| formula | symmetry | case | method | computed band gap [eV] | lab value |
|---|---|---|---|---|---|
| SnO2 | Fm-3m | keeping the PbO2 lattice | TM | 0.0 | SnO2 (P42/mnm): band gap 3.6 eV (n-type) |